Compound	Case	Functional	Remark	net GPC (Ir, 200 °C) [atoms/nm²]	net GPC (Ir, 300 °C) [atoms/nm²]	net GPC (Ir, 400 °C) [atoms/nm²]
two-step (AB) thermal ALD of Ir on single-crystal Ir(111), A = IrF6, B = (CH3)3CNH2	doses: 10 Pa for 2 s then 100 Pa for 10 s, with 5 s purges	a mean-field microkinetic model on optB88-vdW//rev-vdW-DF2 (worse than guessing on published processes)	this model missed its lab check; no growth of Ir, with solid IrF3 favoured; that may be false, as this functional puts deposition too far uphill	0.00	0.00	0.00